DFT results

reaction Ni(CH2CHCH2)(Cp)* → Ni(CH2CHCH)(Cp)* + H* on Ni-terminated δ-Ni2Si(100) (axes b < a < c) precovered with 3.8 Cl per nm², surface cell area 1.05 nm² by RPBE//rev-vdW-DF2 (remark: the layer rearranges into a higher form than its reference, and a lower one may exist; the barrier may be too high, as the path starts above the reactants' lowest state; the reactant is unbound in this method, so this means little) -> transition-state energy relative to the adsorbed reactant 0.23 eV
reaction Ti(N(CH3)2)2Cl2* → Ti(N(CH3)2)2Cl* + Cl* on Si-terminated C54-TiSi2(111) precovered with 8.8 Si per nm², surface cell area 1.36 nm² by rev-vdW-DF2 (remark: this method missed its lab check on clean surfaces' barriers; DFT didn't follow the whole path) -> transition-state energy relative to the adsorbed reactant 0.55 eV, transition-state energy referenced to the vapour-phase reactant -0.31 eV
reaction Sc(Me-amd)Cp2* → Sc(CH3NC(CH3)NCH2)Cp2* + H* on Al/Sc-terminated Al3Sc(111) precovered with 2.5 CH3CH(CH2)CH3 per nm², 2.03 nm² cell, Me-amd: N,N'-dimethylacetamidinate by r²SCAN+rVV10//rev-vdW-DF2 (remark: the same calculation in rev-vdW-DF2 missed its lab check on clean surfaces' barriers) -> transition-state energy relative to the adsorbed reactant 1.43 eV, difference in gas-referenced transition-state energy between the covered and clean surfaces (covered − clean) 0.02 eV
surface reaction CH3C(CH3)O_ads → CH3C(CH2)O_ads + H_ads on single-crystal W(110) by r²SCAN+rVV10//rev-vdW-DF2 (remark: the same calculation in rev-vdW-DF2 missed its lab check) -> transition-state energy relative to the adsorbed reactant 0.43 eV, transition-state energy referenced to the vapour-phase reactant -1.83 eV
the reaction RuO2* → RuO* + O* on Al/Ru-terminated RuAl(110) by optB88-vdW//rev-vdW-DF2 (remark: the same calculation in rev-vdW-DF2 missed its lab check) -> transition-state energy relative to the adsorbed reactant 0.30 eV, transition-state energy referenced to the vapour-phase reactant -5.01 eV
the reaction Al(N(CH3)2)Cl2* → AlCl2* + N(CH3)2* on Al/Cu-terminated η2-CuAl(001) (axes b < c < a) by r²SCAN+rVV10//rev-vdW-DF2 (remark: the same calculation in rev-vdW-DF2 missed its lab check) -> transition-state energy relative to the adsorbed reactant 1.40 eV, transition-state energy referenced to the vapour-phase reactant -1.47 eV
reaction Al(N(CH3)2)(Cp)* → Al(Cp)* + N(CH3)2* on Al/Cu-terminated θ-CuAl2(101) by RPBE//rev-vdW-DF2 -> transition-state energy relative to the adsorbed reactant 0.31 eV
splitting of surface-bound Ti(CH3)Cl3 into adsorbed Ti(CH2)Cl3 and one hydrogen adatom on the aluminum-terminated (110) face of Al3Ti precovered with 10.0 chlorine atoms per square nanometer, surface cell area 1.4 nm² by rev-vdW-DF2 (remark: this method missed its lab check on clean surfaces' barriers; the surface itself rearranges; an adsorbed state may be short-lived; the layer has a lower arrangement that the search missed; the layer rearranges into a higher form than its reference, and a lower one may exist; may include a further rebuilding of the surface; a lower path may have been missed) -> transition-state energy relative to the adsorbed reactant 2.24 eV
fragmentation of surface-bound Ru(acac)(CO)2 into Ru(CO)2 and acac adsorbates on ruthenium (10-15), acac: acetylacetonate by optB88-vdW//rev-vdW-DF2 (remark: the same calculation in rev-vdW-DF2 missed its lab check; the barrier may be too low, as DFT didn't follow the whole path) -> transition-state energy relative to the adsorbed reactant 0.32 eV
reaction Ir(cod)(Cp)* → Ir(cod)* + (Cp)* on Ir(111) precovered with 1.2 (Cp) per nm², 1.61 nm² cell, cod: 1,5-cyclooctadiene by rev-vdW-DF2 (remark: this method missed its lab check on clean surfaces' barriers; DFT didn't follow the whole path) -> transition-state energy relative to the adsorbed reactant 1.11 eV
reaction MoH(NH3)Cp2* → Mo(NH3)Cp2* + H* on Mo/N-terminated β-Mo2N(001) by RPBE//rev-vdW-DF2 (remark: an adsorbate's ring lies on the surface, and has nearly left its metal) -> transition-state energy relative to the adsorbed reactant 0.28 eV
the reaction SiH2C(CH3)(NCH3)2* → Me-amd* + SiH2* on Ni/Si-terminated NiSi(010) (axes b < a < c), Me-amd: N,N'-dimethylacetamidinate by r²SCAN+rVV10//rev-vdW-DF2 (remark: the same calculation in rev-vdW-DF2 missed its lab check) -> transition-state energy relative to the adsorbed reactant 0.37 eV